Simulation summary

We ran r2SCAN+rVV10//rev-vdW-DF2 on AlH(CH3)I* → AlHI* + CH3* on the Al/Cu-terminated θ-CuAl2(101) surface (remark: this method puts whole depositions too far uphill) and found that its ΔE of reaction with adsorbates at infinite separation is 0.26 eV.
When the Ca_Al–F_O pair in α-aluminum oxide (space group R-3c) (charge +2, spin 1, about C1 symmetry, nucleus: Al with 6 O at 1.80 to 2.13 Å, 6.47 Å from the atom with the most spin) is calculated with r2SCAN on HSE06 geometries, the ²⁷Al nuclear quadrupole coupling constant (NQCC) is -6.61 MHz and the net spin within the atom's Voronoi cell is -0.005 electrons.
We ran RPBE//rev-vdW-DF2 on HCHO(a) → CH2(a) + O(a) on the Al-terminated (10-11) face of Ni2Al3 and found that its transition-state energy relative to the adsorbed reactant is 0.97 eV and its TS energy vs. gas-phase reactant is -1.05 eV.
We ran r2SCAN+rVV10 on the band of the O-H stretch of weakly hydrogen-bonded OH bonded to Si (one mode per cell) at the reacting site before the step O-H* + SiMe3(NMe2) → O-SiMe3* + HNMe2 on α-quartz SiO2(10-10) slab with vicinal silanols at 7.6 per nm² (1.3 nm² cell) (remark: not checked against measurements) and found that its infrared band strength per cell for out-of-plane polarisation is 8.9 km/mol.
We ran PBEsol on a single Na adatom on Si(111), with one F on each top Si atom (remark: the same calculation in r2SCAN+rVV10 missed its lab check on barriers; an idealized termination) and found that its activation energy for adatom hopping along the easiest direction is 0.185 eV.
We ran r2SCAN+rVV10//rev-vdW-DF2 on N(CH3)2-precovered (3.9 nm⁻²), Si-terminated NbSi2(10-12) with adsorbed Si2H6 (1.53 nm² cell) (remark: the same calculation in rev-vdW-DF2 missed its lab check on clean surfaces; the layer rearranges into a higher form than its reference, and a lower one may exist; an adsorbed state may be short-lived) and found that its adsorption energy E_ads (negative = bound) is -0.40 eV.
When a single Mn adatom at an A step (with a square microfacet) of Rh(111) is calculated with transition-state theory on PBEsol (remark: the same calculation in r2SCAN+rVV10 missed its lab check on barriers), the rate constant k(25 °C) per path for descent of the step by hopping is 7100 s⁻¹, the rate constant k(100 °C) per path for descent of the step by hopping is 350000 s⁻¹, the rate constant k(250 °C) per path for descent of the step by hopping is 3e+07 s⁻¹ and the rate constant k(400 °C) per path for descent of the step by hopping is 3.5e+08 s⁻¹.
We ran HSE06 on the Cd_Ga–F_i pair in wurtzite gallium(III) nitride (space group P63mc) (charge -1, spin 1/2, about C1 symmetry, nucleus: N with 3 Ga at 1.88 to 2.02 Å and 1 Cd at 2.52 Å, with the most spin) and found that its ¹⁴N A-tensor eigenvalue of smallest magnitude is -9.66 MHz, its intermediate-magnitude principal value of the ¹⁴N hyperfine tensor is -9.92 MHz, its largest-magnitude principal component of the nitrogen-14 hyperfine interaction is 96.3 MHz and its core-polarization correction to the ¹⁴N Fermi-contact hyperfine coupling is -36.1 MHz.
When Ge on La's site next to N on O's site in hexagonal La2O3 (space group P-3m1) (in its lowest form at each charge) is calculated with r2SCAN (remark: the supercell may bias an open shell's anisotropy; not checked against measurements), the gradient of formation energy against tensile biaxial strain, (001) plane, charge +3, p-type limit (EF at VBM) is 158 meV/%, the rate of change of the formation energy with uniaxial-stress tensile strain along [100], q = +3, Fermi energy at the valence band edge, lowest value over orientations is -45 meV/% and the formation energy change per unit tensile strain under [100] uniaxial stress, highest value over orientations, q = +3, EF at the valence band maximum is 88 meV/%.
When the reaction Hf-O + HCl → Hf-Cl + H-O of one molecule with one Hf-O bond in amorphous Hf2Si2O5N2 (at the bond with the lowest transition state found) is calculated with rev-vdW-DF2 on r2SCAN+rVV10 geometries (remark: barely checked against measurements; a learned potential made the glass; probably about 0.2 eV too low, to judge by coupled cluster on molecules; the search is unsure in glasses with a metal; the molecule may have easier ways to react; the attacked bond doesn't fully break), the ΔE‡ relative to the molecule's lowest minimum beside the bond is 0.08 eV.
We ran HSE06 on the N_O–Nb_Hf pair in monoclinic hafnia (in its lowest form at each charge) (remark: not checked against measurements) and found that its ΔEf (q = 0) at a hydrostatic volume change ΔV/V0 = -1.5% is -46 meV, its ΔEf (q = 0) at a hydrostatic volume change ΔV/V0 = +1.5% is 48 meV, its strain-induced shift in formation energy under -2% in-plane biaxial strain on (001), charge state q = 0 is -132 meV, its strain-induced shift in formation energy under +2% in-plane biaxial strain on (001), charge state q = 0 is 120 meV, its formation energy change ΔE_form of the defect in charge state 0 (uniaxial stress ∥ [100], -1% strain) is -17 meV and its formation energy change ΔE_form of the defect in charge state 0 (uniaxial stress ∥ [100], +1% strain) is 20 meV.
When the gas-phase protolysis SiF(OCH3)3 + CH3OH → Si(OCH3)4 + HF is calculated with transition-state theory with Eckart tunneling on ωB97M-V//ωB97X-D3(BJ) (remark: this method missed its lab check on rates), the log10 rate constant (cm3 molecule-1 s-1, 100 °C, high-P limit) is -27.8, the log10 rate constant (cm3 molecule-1 s-1, 200 °C, high-P limit) is -25.1, the log10 rate constant (cm3 molecule-1 s-1, 300 °C, high-P limit) is -23.3 and the log10 rate constant (cm3 molecule-1 s-1, 400 °C, high-P limit) is -22.0.